Calculations on AlRuSc6 (I4/mmm) with r2SCAN yield a nearest neighbours (Sc–Al) of 2.83 Å, a nearest neighbours (Sc–Ru) of 2.83 Å and a nearest neighbours (Sc–Sc) of 3.26 Å. With r2SCAN, we obtain for Ga8La2Rh (P4/mmm) a nearest neighbours (Rh–Ga) of 2.57 Å, a nearest neighbours (Ga–Ga) of 2.63 Å and a nearest neighbours (La–Ga) of 3.11 Å. With r2SCAN, we obtain for F4Ir (P212121) a nearest neighbours (Ir–F) of 1.85 Å. Calculations on MgRh4Sn2 (R-3m) with r2SCAN yield a nearest neighbours (Rh–Sn) of 2.61 Å and a nearest neighbours (Mg–Rh) of 2.66 Å. With r2SCAN+rVV10, we obtain for Dy3HfS8Tl3 (R-3m) a nearest neighbours (Hf–S) of 2.58 Å, a nearest neighbours (Dy–S) of 2.71 Å and a nearest neighbours (Tl–S) of 3.18 Å. Calculations on AgCuF5 (P-1) with r2SCAN+U yield a nearest neighbours (Cu–F) of 1.87 Å and a nearest neighbours (Ag–F) of 1.92 Å. Calculations on Sn3TeS2 (Immm) with r2SCAN+rVV10 yield a nearest neighbours (Sn–S) of 2.88 Å and a nearest neighbours (Sn–Te) of 3.01 Å. With r2SCAN+rVV10, we obtain for CdCrCs2S4 (Fddd) a nearest neighbours (Cr–S) of 2.20 Å, a nearest neighbours (Cd–S) of 2.51 Å and a nearest neighbours (Cs–S) of 3.52 Å. Calculations on Pt2Y3 (P4/mbm) with r2SCAN yield a nearest neighbours (Y–Pt) of 2.97 Å. With r2SCAN+U, we obtain for KMnMo2O8 (P-1) a nearest neighbours (Mo–O) of 1.72 Å, a nearest neighbours (Mn–O) of 1.90 Å and a nearest neighbours (K–O) of 2.77 Å. Calculations on Ta5B2As (I4/mcm) with r2SCAN yield a nearest neighbours (B–B) of 2.12 Å, a nearest neighbours (Ta–B) of 2.41 Å and a nearest neighbours (Ta–As) of 2.66 Å. Calculations on AsNZr3 (Cmcm) with r2SCAN yield a nearest neighbours (Zr–N) of 2.23 Å and a nearest neighbours (Zr–As) of 2.73 Å. With r2SCAN, we obtain for Ba4In2Mg3 (C2/m) a nearest neighbours (Mg–In) of 3.08 Å, a nearest neighbours (Mg–Mg) of 3.10 Å and a nearest neighbours (Ba–In) of 3.56 Å. With r2SCAN, we obtain for B2CCeNi2 (I4/mmm) a nearest neighbours (B–C) of 1.50 Å, a nearest neighbours (Ni–B) of 2.09 Å and a nearest neighbours (Ce–C) of 2.57 Å. Calculations on Hg3Tb (P63/mmc) with r2SCAN yield a nearest neighbours (Hg–Hg) of 3.11 Å and a nearest neighbours (Tb–Hg) of 3.13 Å. With r2SCAN, we obtain for BaGa2Sn2Sr2 (Immm) a nearest neighbours (Ga–Ga) of 2.46 Å, a nearest neighbours (Ga–Sn) of 2.74 Å, a nearest neighbours (Sr–Ga) of 3.46 Å and a nearest neighbours (Ba–Ga) of 3.61 Å. With r2SCAN, we obtain for Cu2O7V2 (C2/m) a nearest neighbours (V–O) of 1.67 Å and a nearest neighbours (Cu–O) of 1.89 Å. With r2SCAN, we obtain for AgC2La2 (C2/c) a nearest neighbours (C–C) of 1.33 Å, a nearest neighbours (La–C) of 2.49 Å and a nearest neighbours (La–Ag) of 3.21 Å. Calculations on Nb6Ta5W (Immm) with r2SCAN yield a nearest neighbours (Nb–W) of 2.81 Å and a nearest neighbours (Ta–Nb) of 2.83 Å. Calculations on C7H10CoN2O11 (P-1) with r2SCAN+U+rVV10 yield a nearest neighbours (H–O) of 0.97 Å, a nearest neighbours (H–C) of 1.08 Å, a nearest neighbours (N–O) of 1.22 Å, a nearest neighbours (C–O) of 1.26 Å, a nearest neighbours (C–C) of 1.37 Å and a nearest neighbours (Co–O) of 2.03 Å. With r2SCAN+rVV10, we obtain for C36H24N6O8S4Zn2 (P-1) a nearest neighbours (H–C) of 1.08 Å, a nearest neighbours (C–O) of 1.26 Å, a nearest neighbours (N–C) of 1.33 Å, a nearest neighbours (C–C) of 1.38 Å, a nearest neighbours (C–S) of 1.77 Å and a nearest neighbours (N–Zn) of 2.02 Å. Calculations on K3Pu3S8Sn (R-3m) with r2SCAN+rVV10 yield a nearest neighbours (Sn–S) of 2.65 Å, a nearest neighbours (Pu–S) of 2.78 Å and a nearest neighbours (K–S) of 3.18 Å. Calculations on Ag3CuPd3O8 (C2/m) with r2SCAN yield a nearest neighbours (Cu–O) of 1.92 Å, a nearest neighbours (Pd–O) of 2.01 Å and a nearest neighbours (Ag–O) of 2.07 Å. Calculations on B2O6Rb3Sr (P-3m1) with r2SCAN yield a nearest neighbours (B–O) of 1.37 Å, a nearest neighbours (Sr–O) of 2.51 Å and a nearest neighbours (Rb–O) of 2.88 Å. With r2SCAN+rVV10, we obtain for P2Te (C2/m) a nearest neighbours (P–P) of 2.20 Å and a nearest neighbours (P–Te) of 2.53 Å. With r2SCAN, we obtain for Ni2Pd6V (C2/m) a nearest neighbours (V–Pd) of 2.56 Å and a nearest neighbours (Ni–Pd) of 2.59 Å. With r2SCAN, we obtain for Mg5Cu6Al (Immm) a nearest neighbours (Cu–Al) of 2.53 Å and a nearest neighbours (Mg–Cu) of 2.63 Å. Calculations on C3H2KN5O5 (P21/c) with r2SCAN+rVV10 yield a nearest neighbours (N–H) of 1.01 Å, a nearest neighbours (O–N) of 1.24 Å, a nearest neighbours (C–N) of 1.29 Å, a nearest neighbours (C–O) of 1.35 Å and a nearest neighbours (K–O) of 2.66 Å. Calculations on PdPt5Se12 (C2/m) with r2SCAN+rVV10 yield a nearest neighbours (Pd–Se) of 2.51 Å and a nearest neighbours (Pt–Se) of 2.51 Å. Calculations on FrGdMnSe3 (Cmcm) with r2SCAN+rVV10 yield a nearest neighbours (Mn–Se) of 2.49 Å, a nearest neighbours (Gd–Se) of 2.90 Å and a nearest neighbours (Fr–Se) of 3.69 Å. Calculations on Mg2Ag4Sn (Immm) with r2SCAN yield a nearest neighbours (Mg–Ag) of 2.84 Å, a nearest neighbours (Ag–Ag) of 2.87 Å and a nearest neighbours (Ag–Sn) of 2.94 Å. With r2SCAN, we obtain for γ-Li3O4V a nearest neighbours (V–O) of 1.71 Å and a nearest neighbours (Li–O) of 1.94 Å.